Task: estimate the GGA-PBEsol result for a sheet of PbSnO2 (-0.75% uniaxial strain along a shortest lattice vector).
Answer: ⟨d_NN⟩ 2.251 Å, height difference Δz between the highest and lowest atoms 2.382 Å, minimum first-shell distance around O 2.235 Å, longest O–X distance (X = first-shell neighbor) 2.298 Å and in-plane transverse strain 0.776 %

Q: What does revPBE give for TaNb5N6 [P-62m] (-0.8% biaxial strain in the (0001) plane)?
A: The volume per atom is 10.8 Å³/atom.

Q: What does GGA-PBE give for Bi2O3 [R-3c] (on the lattice of Tl2O3)?
A: The ⟨d_NN⟩ is 2.310 Å and the ⟨d⟩ from the Bi site to its 6 NNs is 2.321 Å.

Q: What does GGA-PBE give for Pr2NiCuAl2 [Pm]?
A: The ΔH_f is -0.43 eV atom⁻¹.